DFT results

r²SCAN run on TiNF (Pbcm) finished: density = 4.31 g/cm³, energy above competing phases = 24 meV/atom, cohesive energy = 5.94 eV/atom